DFT results

Compound	Symmetry	System	Method	Result
Ca3BeV12O32	Cm, No. 8	-	hybrid DFT (HSE06)	formation energy -2.60 eV/atom
Tc6CoIr3	P21/m, No. 11	-	DFT (r2SCAN)	formation energy -0.21 eV/atom
Ca2PbZrO6	P-1, No. 2	-	hybrid DFT (HSE06)	computed least direct gap 3.65 eV; computed band gap with spin-orbit coupling 3.52 eV
Cu4As7TeO24	Pmm2, No. 25	-	DFT (r2SCAN)	formation energy -1.02 eV/atom
CsThCuPo3	P21/m, No. 11	-	hybrid DFT (HSE06)	computed band gap 1.18 eV
RaAg2GeS4	P3121	(10-10) surface	r2SCAN+rVV10	surface energy 0.57 J/m2
PdW4Mo3S14	R3, No. 146	-	r2SCAN+rVV10	density 6.38 g/cm³; energy above competing phases 53 meV/atom; cohesive energy 5.36 eV/atom
Ta2CSb2	P-3m1, No. 164	-	DFT (r2SCAN)	bulk modulus 52 GPa